DFT results

Compound, Case, Theory, Remark, Mean energy of the Te p level in the valence band (above the valence band edge) [eV], Bottom of the Te p level in the valence band (above the valence band edge) [eV], Top of the Te p level in the valence band (above the valence band edge) [eV], Filling of the Te p level in the valence band [%], Share on Te of the Te p level in the valence band [%]
"Te-doped GaN (P63mc, 6.25% of N sites substituted, 2.7×10²¹ cm⁻³)", "periodically doped with neutral impurities, r2SCAN cell parameters from before doping, excluding SOC", TASK on r2SCAN geometries, not checked against measurements; its carriers are neither clearly free nor bound; the valence band edge is ill-defined, -0.19, -0.37, 0.01, 100, 31